DFT results

Formula & Symmetry & Case & Functional & Remark & Result \\
\hline
monoclinic cobalt nickel silicide (Co$_{3}$NiSi$_{8}$) & C2/m & (001) biaxial strain, ε = -0.5% & PBEsol & - & electronic DOS in a window of about ±0.4 eV centered on the Fermi energy 0.263 states/eV per atom; elastic strain energy 0.592 meV atom⁻¹; mean in-plane normal stress in the tension-positive convention -1.466 GPa \\
triclinic PtSSe & P$\bar{1}$ & P$\bar{1}$ atomic arrangement with 62% mixed pairs & LDA & - & electronic DOS in a window of about ±0.4 eV centered on the Fermi energy 0.206 states/eV per atom \\
tetragonal ScAsGa$_{4}$Al$_{2}$N$_{8}$ & I$\bar{4}$m2 & - & PBE & - & electronic DOS in a window of about ±0.4 eV centered on the Fermi energy 0.069 states/eV per atom \\
tetragonal Zr$_{2}$CN & P4/mmm & - & PBEsol & - & electronic DOS in a window of about ±0.4 eV centered on the Fermi energy 0.257 states/eV per atom; ΔE relative to the Pmmn configuration -1.213 meV atom⁻¹ \\
hexagonal Ca-Cd-Zn compound CaCdZn$_{10}$ & P6/mmm & +1.2% [11$\bar{2}$0] uniaxial strain & r2SCAN & - & electronic DOS in a window of about ±0.4 eV centered on the Fermi energy 0.317 states/eV per atom; uniaxial stress σ (positive in tension) -0.286 GPa \\
Au8SbAs3 & Amm2 & - & SCAN & - & electronic DOS in a window of about ±0.4 eV centered on the Fermi energy 0.402 states/eV per atom \\
orthorhombic ordered CrSe$_{0.5}$Te$_{0.5}$ & Amm2 & - & RPBE & - & electronic DOS in a window of about ±0.4 eV centered on the Fermi energy 0.646 states/eV per atom; largest on-site spin moment 3.400 μB \\
HfWTi2O8 & Imm2 & - & PBEsol & doubtful: the average over energy may be far from the value at the Fermi level itself, and can even change the other way & electronic DOS in a window of about ±0.4 eV centered on the Fermi energy 0.479 states/eV per atom; spin polarization near the Fermi level 26.83 % \\
orthorhombic tungsten rhenium oxide (WRe$_{3}$O$_{12}$) & Pmm2 & +0.8% [100] uniaxial strain & rVV10 & doubtful & electronic DOS in a window of about ±0.4 eV centered on the Fermi energy 0.345 states/eV per atom \\
trigonal ordered SnS$_{0.5}$Se$_{0.5}$Te & P3m1 & - & MS2 & - & electronic DOS in a window of about ±0.4 eV centered on the Fermi energy 0.350 states/eV per atom \\
orthorhombic Mo₃ReS₈ & No. 44 & +1% biaxial strain in the (010) plane & vdW-DF2 & - & electronic DOS in a window of about ±0.4 eV centered on the Fermi energy 0.327 states/eV per atom \\
Mo3IrO8 & R-3 & -2.4% biaxial strain in the (0001) plane, other dimensions held & PBE & - & electronic DOS in a window of about ±0.4 eV centered on the Fermi energy 0.374 states/eV per atom; spin polarization near the Fermi level 37.40 %; largest on-site spin moment 0.837 μB; mean in-plane normal stress in the tension-positive convention -16.94 GPa \\
orthorhombic titanium niobium silicide (TiNbSi$_{4}$) & Pmma & -4.5% equibiaxial strain in (001), other strain components zero & revPBE & - & electronic DOS in a window of about ±0.4 eV centered on the Fermi energy 0.328 states/eV per atom \\
hexagonal tungsten monocarbide & P6$_{3}$mc & - & r2SCAN & - & electronic DOS in a window of about ±0.4 eV centered on the Fermi energy 0.504 states/eV per atom \\
hexagonal cerium yttrium cobalt boride (CeYCo$_{6}$B$_{4}$) & P6/mmm & (0001) biaxial strain, ε = -1.5% & PBEsol & - & electronic DOS in a window of about ±0.4 eV centered on the Fermi energy 0.565 states/eV per atom; mean in-plane normal stress in the tension-positive convention -5.612 GPa \\
rhombohedral titanium niobium carbide (TiNbC$_{2}$) & R$\bar{3}$m & - & PBEsol & - & electronic DOS in a window of about ±0.4 eV centered on the Fermi energy 0.314 states/eV per atom \\